Calculated properties

When TiHf2B6 (P6/mmm, no. 191) is calculated with r2SCAN-L, the enthalpy of formation is -1.00 eV/atom.
We ran optPBE-vdW on Hf2Ti2N3 (I4/mmm, no. 139) (remark: doubtful: it includes the strain energy of another functional's geometry) and found that its enthalpy of formation is -1.63 eV/atom.